[hybrid DFT (HSE06)] CoP2O6 (P-31m) (remark: not the ground state): elastic stiffness c44 = 69.08 GPa, maximum local spin moment = 2.749 μ_B, isotropic Poisson ratio (VRH) = 0.260, longitudinal wave speed c_L in a polycrystal = 8.806 km s⁻¹, transverse sound velocity v_t of the polycrystalline aggregate = 5.018 km s⁻¹, Debye characteristic temperature from elastic data = 809.1 K
[PET-OMat-S (machine-learned potential)] Y5InN6 (P2/m), +2.4% biaxial strain in the (010) plane, other dimensions held (remark: without LO-TO splitting): ω_max(Γ) = 522 cm-1
[PET-MAD-S 1.6 (machine-learned potential)] zirconium scandium vanadium germanide Zr₃ScV₄Ge₄ (I4mm): incompressibility = 129 GPa
[AM05] CdAgAsS₄ (I4̄): V/N = 22.7 Å³ per atom